Calculated properties

Tl₄OsO₅ (I4, no. 79) | r²SCAN+rVV10 | electron density-of-states effective mass: 5.3 m0 | NC (300 K): 3e+20 cm⁻³ | energy difference between the first and second conduction bands: 0.18 eV | hole effective mass: 2.2 m0 | mh* (DOS): 7.1 m0 | VB effective density of states at room temperature: 4.7e+20 cm⁻³
Ag₅BiF₈ (I4̄m2, no. 119) | DFT (r2SCAN) | valence-band hole effective mass within the ab plane: 9.4 m0 | hole effective mass along c: 8.0 m0
Na₂CuScF₇ (Pnma, no. 62) | hybrid DFT (HSE06) | calculated Eg (direct): 4.71 eV
Sc₅CoPd₄ (P4/mmm, no. 123) | DFT (r2SCAN) (remark: metallic, and in good metals electrons carry most of the heat) | ratio of bulk modulus to shear modulus: 2.57 | longitudinal sound velocity vL: 5.12 km s⁻¹ | transverse speed of sound: 2.59 km s⁻¹ | average acoustic velocity: 2.90 km s⁻¹ | characteristic Debye temperature Θ: 333 K | glass limit of κ_lat: 0.85 W m⁻¹ K⁻¹